Computed values

V₂Hf₂CN₃ (No. 12), (100) biaxial strain, ε = +1% by r2SCAN -> volume 11 Å³/atom
ScNbSi4 (F222) by PBEsol -> volume 15 Å³/atom
TcO3 (Pm-3m) by LDA -> volume 13 Å³/atom
TiTaMo6 (P4/mmm) by SevenNet-l3i5 (machine-learned potential) -> volume 16 Å³/atom